Simulation summary

Task: estimate the HSE06 result for tetragonal CaCd3Zn in I4mm.
Answer: calculated band gap Eg 0.0 eV